Computed values

Ag2Te [P21/c]; HSE06; calculated bandgap 0.74 eV [observed: band gap 0.1 eV (α, monoclinic)]
Cs2O6SrTe2 [R-3m]; HSE06; calculated bandgap 4.78 eV